PBEsol on HSE06 geometries predicts that a vacancy of O next to a vacancy of O in monoclinic HfO2 (space group P21/c) (charge -1, spin 1/2, on the O site with 4 Hf at a mean 2.20 Å and the O site with 4 Hf at a mean 2.20 Å, about Ci symmetry, nucleus: Hf with 7 O at 2.02 to 2.25 Å, 3.91 Å from the atom with the most spin, mean of 2 alike) (remark: hardly checked against measurements for such a metal; the orbital term is left out, and may be large; the isotropic part lacks core polarization) has an isotropic ¹⁷⁷Hf hyperfine coupling a of 4.57 MHz and an axial ¹⁷⁷Hf hyperfine coupling b (A∥ = a + 2b) of 0.17 MHz.